Formula  System  Method  Remark  Result
the reaction CCHOH* → CCHO* + H* on Ru(0001)  -  optB88-vdW//rev-vdW-DF2  not checked against measurements  ΔE$_{rxn}$ (species adsorbed separately) -0.14 eV
the reaction OH* → H* + O* on Ru/Si-terminated CsCl-type RuSi(110)  -  optB88-vdW//rev-vdW-DF2  not checked against measurements  ΔE$_{rxn}$ (species adsorbed separately) 0.07 eV
amorphous HfO$_{2}$ with 6.7 OH/nm²  reaction HfCl4 → HfCl3* + Cl* at a full inhibitor layer of methanesulfonic acid (bound by MeSO3H + OH* → CH3SO3* + H2O; 4.2 per nm²), less one molecule per cell,, 1.19 nm² of surface per supercell  HSE06-D3(BJ)//r²SCAN+rVV10  not checked against measurements; one patch of a glass that a learned potential made; other bonds change too; the reference layer relaxed to a lower form  final-state energy with products adsorbed, relative to reactants at infinite separation -0.71 eV
reaction H2* → 2 H* on Mo/Si-terminated tetragonal MoSi2(110)  -  rev-vdW-DF2  not checked against measurements  ΔE$_{rxn}$ (species adsorbed separately) 0.14 eV
loss of one I atom from adsorbed Al(CH$_{3}$)I$_{2}$ to the Mo(111) surface, leaving Al(CH$_{3}$)I* and I*  -  optB88-vdW//rev-vdW-DF2  this method puts whole depositions too far uphill  ΔE$_{rxn}$ (species adsorbed separately) -0.54 eV
fragmentation of Ta(CH$_{3}$CH(CH$_{2}$)CH$_{3}$)Cl$_{4}$ into TaCl$_{4}$ and CH$_{3}$CH(CH$_{2}$)CH$_{3}$ (all adsorbed) on the aluminum-terminated (110) facet of Al$_{3}$Ta  -  r²SCAN+rVV10//rev-vdW-DF2  this method puts whole depositions too far uphill; the program warned about an electronic state  ΔE$_{rxn}$ (species adsorbed separately) -0.86 eV
splitting of surface-bound SiBrI into surface-bound SiI and one bromine adatom on the silicon/titanium-terminated (131) face of C54 TiSi$_{2}$ (a-axis shortest, c-axis longest)  -  optB88-vdW//rev-vdW-DF2  not checked against measurements; a bond is so stretched that an adsorbate may be little more than its pieces; the surface itself rearranges  ΔE$_{rxn}$ (species adsorbed separately) 0.05 eV
Ta(NH$_{2}$)Cl$_{2}$* decomposition to TaCl$_{2}$* and NH$_{2}$* over the N-terminated (10$\bar{1}$1) facet of epsilon-TaN  -  RPBE//rev-vdW-DF2  this method puts whole depositions too far uphill  ΔE$_{rxn}$ (species adsorbed separately) -0.33 eV
the reaction AlH3* → AlH2* + H* on Al-terminated Al3Ti(110)  -  r²SCAN+rVV10//rev-vdW-DF2  this method puts whole depositions too far uphill  ΔE$_{rxn}$ (species adsorbed separately) 0.07 eV
Si-rich a-SiN:H with 13 at.% H (Si$_{52}$N$_{56}$H$_{16}$ model)  reaction Si-N + H2O → Si-OH + H-N of one molecule with one Si-N bond, at one 1.73 Å bond picked as typical, with the attacked Si bonded to 1 H, 2 N and 1 Si, and the leaving N to 3 Si at angles of 108° and 127° to the bond  r²SCAN+rVV10  this method missed its lab check on reaction energies; the glass is a bond-switching model; the attacked bond doesn't fully break  ΔE$_{r}$ with respect to the isolated gas molecule and the empty glass host (exothermic if < 0) 0.42 eV
Si$_{0.5}$Ge$_{0.5}$(100)-(2×1), with one H on each dimer atom  etch step (*Si)2(*SiH)GeH + H(g) → (*Si)2GeH2 + *SiH• (H• breaking the Ge-Si dimer bond, from the Ge side), 1.22 nm² cell, Ge site starting with one 1.54 Å bond to H and 2.40, 2.41 and 2.44 Å bonds to Si  ωB97M-V//r²SCAN+rVV10  not checked against measurements; one random arrangement of the alloy  reaction energy from the separated reactants to the product -1.07 eV
reaction Co(CH3CH(CH3)NCHCNCH(CH3)CH3)(iPr-dad)* → Co(iPr-dad)* + CH3CH(CH3)NCHCNCH(CH3)CH3* on Co/Si-terminated CoSi(100)  iPr-dad: 1,4-diisopropyl-1,4-diazabutadiene  optB88-vdW//rev-vdW-DF2  this method puts whole depositions too far uphill  ΔE$_{rxn}$ (species adsorbed separately) -0.53 eV
Ti(C$_{2}$H$_{4}$)(CH$_{3}$)Cl$_{2}$(ads) → Ti(CH$_{3}$)Cl$_{2}$(ads) + C$_{2}$H$_{4}$(ads) on γ-TiAl(110) with Al termination  -  RPBE//rev-vdW-DF2  this method puts whole depositions too far uphill; may include the slab's own magnetism  ΔE$_{rxn}$ (species adsorbed separately) 0.57 eV
CNH$_{2}$(ads) → NH$_{2}$(ads) + C(ads) on mixed-terminated (Al/Sc) Al$_{3}$Sc(111)  -  rev-vdW-DF2  not checked against measurements; an adsorbed atom has sunk below the surface  ΔE$_{rxn}$ (species adsorbed separately) -1.28 eV
pristine Pt(111)  reaction Mo(MeCp)(CO)2(NO) → Mo(MeCp)(CO)2* + NO* (Mo(MeCp)(CO)2(NO) = dicarbonyl(methylcyclopentadienyl)(nitrosyl)molybdenum), 1.07 nm² of surface per supercell  r²SCAN+rVV10  not checked against measurements; its electronic state is in doubt  final-state energy with products adsorbed, relative to reactants at infinite separation -3.81 eV
elementary step *Al(CH$_{3}$)$_{2}$ + *RhCl(CO)$_{2}$ → *Al(CH$_{3}$)$_{2}$Cl + *Rh(CO)$_{2}$ on the Rh(211) surface  -  r²SCAN+rVV10//rev-vdW-DF2  this method puts whole depositions too far uphill; the slab's lower magnetic state isn't used  ΔE$_{rxn}$ (species adsorbed separately) 0.13 eV
Al$_{2}$O$_{3}$ (amorphous, bare surface)  reaction Hf(MeCp)2Me(OMe) → Hf(MeCp)2(OMe)* + Me* (Hf(MeCp)2Me(OMe) = methoxo(methyl)bis(methylcyclopentadienyl)hafnium), 1.11 nm² of surface per supercell  r²SCAN+rVV10  not checked against measurements; one patch of a glass that a learned potential made  final-state energy with products adsorbed, relative to reactants at infinite separation -2.90 eV
AlN(0001) with every outermost Al atom capped, 75% by NH$_{2}$ and 25% by NH$_{3}$  reaction N-H* + Ru(EtCp)(dmpd) → N-Ru(EtCp)* + Hdmpd (Ru(EtCp)(dmpd) = (2,4-dimethylpentadienyl)(ethylcyclopentadienyl)ruthenium), 1.00 nm² of surface per supercell  optB88-vdW//r²SCAN+rVV10  not checked against measurements; the gaseous product is hardly bound there; the polar slab has an unscreened field  final-state energy with products adsorbed, relative to reactants at infinite separation 1.17 eV
amorphous SiO2 with 4.1 OH per nm²  reaction nPrCOOH → C4H7O2* + H* (by O-H scission, opening one of the surface's Si-O bonds; nPrCOOH = butanoic acid), 1.45 nm² cell  r²SCAN+rVV10  not checked against measurements; one patch of a glass that a learned potential made; the slab has a lower form  final-state energy with products adsorbed, relative to reactants at infinite separation -0.87 eV
the reaction CH3* → CH2* + H* on Al-terminated θ-CuAl2(001)  -  r²SCAN+rVV10//rev-vdW-DF2  not checked against measurements  ΔE$_{rxn}$ (species adsorbed separately) -0.15 eV
hydroxylated ($\bar{1}$11) surface of monoclinic ZrO$_{2}$, with 4.5 bridging OH groups per nm²  reaction O-H* + MoO2Cl2 → O-MoO2Cl* + HCl at a full inhibitor layer of ethanol (bound by EtOH + OH* → C2H5O* + H2O; 4.5 per nm²), less one molecule per cell,, 1.33 nm² of surface per supercell  r²SCAN+rVV10  not checked against measurements; the separated products may be too high  reaction energy to the fully separated products, referenced to the separated reactants -1.26 eV
surface reaction IrCl(CO)_ads → IrCl_ads + CO_ads at the Al/Ir-terminated (110) surface of IrAl  -  rev-vdW-DF2  this method puts whole depositions too far uphill  ΔE$_{rxn}$ (species adsorbed separately) -0.02 eV
reaction SiCl* + H* → HCl* + Si* on Si-terminated tetragonal WSi$_{2}$(112)  -  RPBE//rev-vdW-DF2  not checked against measurements  ΔE$_{rxn}$ (species adsorbed separately) 1.23 eV
AlClI$_{3}$* → AlI$_{3}$* + Cl* on Al/Ni-terminated NiAl(110)  -  rev-vdW-DF2  this method puts whole depositions too far uphill; an adsorbate has partly split  ΔE$_{rxn}$ (species adsorbed separately) 0.47 eV